HSE03 gives Hf2TiRuN4 (P2/m) an average volume per atom of 10.6 Å^3/atom.
HSE06 predicts that TaVCSi (P-3m1) (remark: doubtful: it includes the strain energy of another functional's geometry) has a formation energy per atom of -0.62 eV atom⁻¹.
rVV10 gives Bi2Sc2STe5 (R3m) (remark: without LO-TO splitting) a highest optical phonon frequency at Γ of 231 cm-1.
PBEsol predicts that the Hf-Mo-Ni compound Hf2MoNi (P4/mmm) (remark: doubtful: differences from other cells or methods may come from unequal k-meshes, smearings or other settings) has a minimum optical phonon frequency ω_min at the Γ point (imaginary modes negative) of 76.38 cm-1.
rev-vdW-DF2 gives W2S (tungsten sulfide) (P4/nmm) an average volume per atom of 16.4 Å^3/atom.
PBEsol gives Rb2PdCl3Br (Amm2) a θD from the mean sound velocity of 151.9 K.
PBEsol predicts that Pb3SnS4 (R-3m) has a minimum optical phonon frequency ω_min at the Γ point (imaginary modes negative) of 39.87 cm-1.
r2SCAN predicts that Ti2GeSi3 (C2) has a ρ(300 K) of 12.4 μΩ-cm.
EAM (force field) predicts that the Zr-Ta-Ag-Au compound Zr4Ta4AgAu3 (I4mm) (remark: doubtful: it relaxed to a cell whose proportions differ from the given one's by over 8%) has an average volume per atom of 19.8 Å^3/atom.
PBEsol predicts that Li2CdSnTe3Se (Cm) has a direction-averaged hole mass mh (harmonic mean) of 0.327 m_0, a GH of 10.53 GPa, a polycrystalline Young's modulus (Hill) of 28.18 GPa, a highest phonon frequency at q = 0 for the cell used in the calculation of 365.7 cm-1, a mixing energy relative to Li2CdSnTe4 and Li2CdSnSe4 in the I-42m structure of 2.544 meV/atom and a Poisson's ratio νH in the Hill approximation of 0.338.
AM05 predicts that Mg2AlGa3O8 (R-3m) has an average volume per atom of 10.2 Å^3/atom.
HSE06 gives FrFeF6 (R-3m) (remark: doubtful: two programs disagree under PBEsol) a calculated bandgap of 4.12 eV.
r2SCAN predicts that Sr2AsCl (R-3m) (+3% isotropic strain within the (0001) plane) has a calculated min. direct gap of 1.790 eV.
PET-OMat-S (machine-learned potential) predicts that Mg3SSe2 (Immm) (+1% isotropic strain within the (001) plane) has an average lattice thermal conductivity at 300 K of 4.079 W/mK and an isotopically pure lattice thermal conductivity κ_pure at 300 K, averaged over x, y and z of 4.121 W/mK.
r2SCAN predicts that magnesium selenide (R3m) (uniaxial [1-100] strain of +2%) (remark: without LO-TO splitting) has a highest optical phonon frequency at Γ of 311 cm-1.
PBEsol gives the Mg-Pd-In compound Mg3Pd3In (R-3m) a DOS near EF (about ±0.2 eV) of 0.369 states/eV per atom, a GH of 28.20 GPa, a polycrystalline Young's modulus (Hill) of 76.89 GPa, an elastic constant C11 of 155.0 GPa, an elastic constant C12 of 78.64 GPa and an elastic constant C13 of 60.51 GPa.
GFN1-xTB (tight binding) predicts that SiGe (P-6m2) (strained +1.2% in shear between [0001] and [11-20]) has an E(ε) − E(0) of 0.326 meV/atom and a shearing stress (τ) of 0.376 GPa.
MACE-MPA-0 (machine-learned potential) predicts that the Sr-Au-Sn compound SrAu2Sn2 (I4/mmm) has a minimum optical phonon frequency ω_min at the Γ point (imaginary modes negative) of 31.89 cm-1.
PBEsol gives BaGeP2 (I-42d) (remark: without LO-TO splitting) a highest optical phonon frequency at Γ of 370 cm-1.
PET-MAD-S 1.6 (machine-learned potential) gives Fr2NaTlF6 (francium sodium thallium fluoride) (Fm-3m) a minimum optical phonon frequency ω_min at the Γ point (imaginary modes negative) of 36.64 cm-1.
TM gives Ta2Zr2VN5 (tantalum zirconium vanadium nitride) (P-6m2) (remark: doubtful: it includes the strain energy of another functional's geometry) a formation energy per atom of -1.27 eV atom⁻¹.
HSE06 gives the Pt-Cu-Li compound Pt2CuLi (Fm-3m) a DOS near EF (about ±0.2 eV) of 0.381 states/eV per atom, a ⟨vF⟩ of 6.374 10⁵ m/s, a GH of 35.24 GPa, a polycrystalline Young's modulus (Hill) of 98.34 GPa, an elastic constant C11 of 163.6 GPa and an elastic constant C12 of 152.9 GPa.
PBEsol predicts that LuMoN3 (Ama2) (remark: without LO-TO splitting) has a highest optical phonon frequency at Γ of 907 cm-1.
MACE-MPA-0 (machine-learned potential) predicts that Ge4AsP3 (I4mm) has an average volume per atom of 19.4 Å^3/atom.